First-principles data

- fluorite-type PtGa2 (space group Fm-3m), pressure: 6 GPa: DFT (PBE) density of states N(E) averaged over approximately EF ± 0.2 eV 0.371 states/eV per atom, average electron speed at the Fermi level 10.80 10⁵ m/s
- AlB2-type NbB2, pressure: 6 GPa: DFT-LDA density of states N(E) averaged over approximately EF ± 0.2 eV 0.319 states/eV per atom, average electron speed at the Fermi level 8.658 10⁵ m/s
- nickeline (NiAs) (space group P63/mmc): r2SCAN meta-GGA density of states N(E) averaged over approximately EF ± 0.2 eV 0.470 states/eV per atom, average electron speed at the Fermi level 6.488 10⁵ m/s
- hcp Hf (space group P63/mmc), -2% biaxial strain in the (0001) plane: AM05 density of states N(E) averaged over approximately EF ± 0.2 eV 0.819 states/eV per atom, average electron speed at the Fermi level 3.774 10⁵ m/s, energy relative to the unstrained structure 12.62 meV atom⁻¹, average in-plane normal stress (+ tensile, − compressive) -4.630 GPa